We ran r2SCAN+U on monoclinic CeH2CP2O6 (space group C2/m) (at 600 K) and found that its frequency below which heat is carried in 100 nm grains (90%) is 611 cm-1.
We ran r2SCAN+rVV10 on C4H8Cl2CoO2 (space group C2/c) (at 300 K) and found that its frequency below which heat is carried in 100 nm grains (90%) is 183 cm-1.
When tetragonal Li2CN2 (lithium carbodiimide) (space group I4/mmm) (at 600 K) is calculated with r2SCAN meta-GGA, the frequency below which heat is carried in 100 nm grains (90%) is 306 cm-1.
When rhombohedral NiCr3(SO4)6 (space group R3) (at 300 K) is calculated with r2SCAN+U, the frequency below which heat is carried in 100 nm grains (50%) is 59 cm-1 and the frequency below which heat is carried in 100 nm grains (90%) is 192 cm-1.
We ran r2SCAN meta-GGA on monoclinic RbLu(SO4)2 (space group P2/c) (at 300 K) and found that its frequency below which heat is carried in 100 nm grains (90%) is 204 cm-1.
When rhombohedral KBe2(BO3)F2 (potassium beryllium fluoroborate) (space group R-3c) (at 300 K) is calculated with r2SCAN meta-GGA, the frequency below which heat is carried in 100 nm grains (50%) is 275 cm-1.
When α-cristobalite silicon dioxide (at 300 K) is calculated with r2SCAN meta-GGA, the frequency below which heat is carried in 100 nm grains (50%) is 104 cm-1 and the frequency below which heat is carried in 100 nm grains (90%) is 417 cm-1.